DFT results

Sc₂O₂Te (No. 139) (ε_[001] = +2%, uniaxial) was studied in PBE, where its a-axis length equals 3.718 Å, its lattice parameter c equals 12.07 Å, its crystallographic density D_x equals 4.968 g/cm³, its mean NN distance equals 2.349 Å, its minimum first-shell coordination distance d_min of Sc equals 2.106 Å and its longest Sc–neighbour distance in the first coordination sphere equals 2.106 Å.
MnWCoNi (Fmmm) (+1.5% biaxial strain in the (001) plane) was studied in LDA, where its a-axis length equals 5.015 Å, its unit-cell parameter b equals 7.449 Å, its lattice parameter c equals 9.796 Å, its crystallographic density D_x equals 12.94 g/cm³, its mean NN distance equals 2.387 Å and its minimum first-shell coordination distance d_min of W equals 2.418 Å.